With Tersoff (force field), we obtain for 4H-Ge [#194] (-4.5% (0001) biaxial strain, out-of-plane dimension fixed) an elastic strain energy of 62.27 meV/atom and an avg. in-plane stress (+ = tension) of -10.78 GPa. Calculations on MoWN2 [#25] (under uniaxial strain of -0.75% in the [100] direction) with SevenNet-0 (machine-learned potential) yield an elastic strain energy of 0.564 meV/atom and a stress along the uniaxial loading direction (positive for tension) of -2.337 GPa. With SCAN, we obtain for anatase TiO2 [#141] (under uniaxial strain of +1% in the [110] direction) an elastic strain energy of 0.527 meV/atom and a stress along the uniaxial loading direction (positive for tension) of 1.898 GPa. Calculations on a sheet of MoTiPdSe6 (ε_biax = +2.4% in plane) with SevenNet-l3i5 (machine-learned potential) yield an elastic strain energy of 6.655 meV/atom and an average in-plane stress σ2D (+ tensile, − compressive) of 1.283 N/m. Calculations on TiSO5 [#62] (ε_biax = +0.8% in the (001) plane) with PET-OMAD-S (machine-learned potential) yield an elastic strain energy of 0.917 meV/atom and an avg. in-plane stress (+ = tension) of 1.329 GPa. With PET-OMat-S+D3(BJ) (machine-learned potential), we obtain for LiMnO2 [Pmmn] (+1% biaxial strain in the (010) plane) an elastic strain energy of 1.570 meV/atom and an avg. in-plane stress (+ = tension) of 2.582 GPa. Calculations on wurtzite GaP [#186] (ε_biax = +1% in the (10-10) plane) with PBEsol yield an elastic strain energy of 2.075 meV/atom and an avg. in-plane stress (+ = tension) of 1.807 GPa. With PET-OMAD-S (machine-learned potential), we obtain for TaHfC2 [#166] (under uniaxial strain of +1.6% in the [1-100] direction) an elastic strain energy of 3.317 meV/atom and a stress along the uniaxial loading direction (positive for tension) of 5.827 GPa. Calculations on CdZnNbVO7 [P1] (-3% biaxial strain in the (001) plane, other dimensions held) with CHGNet 0.3.0 (machine-learned potential) yield an elastic strain energy of 13.30 meV/atom and an avg. in-plane stress (+ = tension) of -4.710 GPa. With PET-OMat-S (machine-learned potential), we obtain for c-BP (+2.25% (001) biaxial strain, out-of-plane dimension fixed) an elastic strain energy of 13.41 meV/atom and an avg. in-plane stress (+ = tension) of 7.829 GPa. With EAM (force field), we obtain for AuPd6Mg [#123] (ε_biax = +3% in the (110) plane) an elastic strain energy of 16.67 meV/atom and an avg. in-plane stress (+ = tension) of 5.593 GPa. With PET-OMAD-S (machine-learned potential), we obtain for In6P2As3Sb [#156] (+3% (0001) biaxial strain, out-of-plane dimension fixed) an elastic strain energy of 16.91 meV/atom and an avg. in-plane stress (+ = tension) of 3.729 GPa. With PET-OMat-S (machine-learned potential), we obtain for Cu2NiCo [#99] (ε_biax = -2.4% in the (001) plane) an elastic strain energy of 8.657 meV/atom and an avg. in-plane stress (+ = tension) of -5.471 GPa. With PET-OMat-S (machine-learned potential), we obtain for InScN2 [#187] (under uniaxial strain of +3.6% in the [0001] direction) an elastic strain energy of 8.726 meV/atom and a stress along the uniaxial loading direction (positive for tension) of 5.130 GPa. With PET-OMat-S (machine-learned potential), we obtain for 2H-SiGe (ε_biax = +0.8% in the (10-10) plane) an elastic strain energy of 1.352 meV/atom and an avg. in-plane stress (+ = tension) of 1.266 GPa. With r2SCAN, we obtain for MoW3O12 [#25] (ε_biax = -1.6% in the (001) plane) an elastic strain energy of 9.425 meV/atom and an avg. in-plane stress (+ = tension) of -6.549 GPa. Calculations on a sheet of GeSc2S2Te2 (ε_biax = +2% in plane) with LDA yield an elastic strain energy of 6.501 meV/atom and an average in-plane stress σ2D (+ tensile, − compressive) of 3.176 N/m. Calculations on MgCu2-type V2Zr (ε_biax = +2.4% in the (001) plane) with MACE-MPA-0 (machine-learned potential) yield an elastic strain energy of 5.088 meV/atom and an avg. in-plane stress (+ = tension) of 1.986 GPa. With PBEsol, we obtain for In4PAs2Sb [Cm] (-1.5% biaxial strain in the (001) plane) an elastic strain energy of 4.109 meV/atom and an avg. in-plane stress (+ = tension) of -1.374 GPa. With PBEsol, we obtain for pyrochlore Sn2Bi2O7 [#227] (ε_biax = +4.5% in the (001) plane) an elastic strain energy of 45.25 meV/atom and an avg. in-plane stress (+ = tension) of 11.54 GPa. With PBE, we obtain for NaLaZr2O6 [I-42m] (+2% biaxial strain in the (001) plane) an elastic strain energy of 8.639 meV/atom and an avg. in-plane stress (+ = tension) of 5.086 GPa. With MACE-MPA-0+D3(BJ) (machine-learned potential), we obtain for YIn2ScN4 [#156] (ε_biax = +1.5% in the (11-20) plane) an elastic strain energy of 3.164 meV/atom and an avg. in-plane stress (+ = tension) of 2.204 GPa. Calculations on In4PAsSb2 [#160] (ε_biax = +1% in the (0001) plane) with PBE yield an elastic strain energy of 1.741 meV/atom and an avg. in-plane stress (+ = tension) of 0.838 GPa. Calculations on In6SbAs5 [#156] (under uniaxial strain of -2% in the [0001] direction) with PBE+D3(BJ) yield an elastic strain energy of 2.950 meV/atom and a stress along the uniaxial loading direction (positive for tension) of -1.599 GPa. Calculations on zinc-blende CdS (under +3% shear between [001] and [110]) with PW91 yield an elastic strain energy of 1.894 meV/atom and a σ_shear of 0.780 GPa. Calculations on In5Ag7 [#44] (+2.4% strain along [100], no Poisson relaxation) with PET-OMat-S (machine-learned potential) yield an elastic strain energy of 2.531 meV/atom and a stress along the uniaxial loading direction (positive for tension) of 1.514 GPa. With LDA, we obtain for TaNb3P4 [C2] (-1.5% uniaxial strain along [100], other dimensions held) an elastic strain energy of 5.342 meV/atom and a stress along the uniaxial loading direction (positive for tension) of -7.588 GPa. With PET-OMat-S (machine-learned potential), we obtain for Ni2PdCo [#25] (ε_biax = +2.4% in the (010) plane) an elastic strain energy of 12.49 meV/atom and an avg. in-plane stress (+ = tension) of 6.598 GPa. Calculations on MnNaF4 [#14] (ε_biax = +1% in the (001) plane) with PET-OMat-S (machine-learned potential) yield an elastic strain energy of 0.634 meV/atom and an avg. in-plane stress (+ = tension) of 0.740 GPa. Calculations on Sn2GeSiO8 [#6] (ε_biax = -0.75% in the (001) plane) with SevenNet-0+D3(BJ) (machine-learned potential) yield an elastic strain energy of 1.005 meV/atom and an avg. in-plane stress (+ = tension) of -2.075 GPa. Calculations on a sheet of GaTe (ε_biax = +6% in plane) with PBEsol yield an elastic strain energy of 51.68 meV/atom and an average in-plane stress σ2D (+ tensile, − compressive) of 3.424 N/m. With optB88-vdW, we obtain for Nb [Im-3m] (+2% biaxial strain in the (001) plane) (remark: doubtful) an elastic strain energy of 8.901 meV/atom.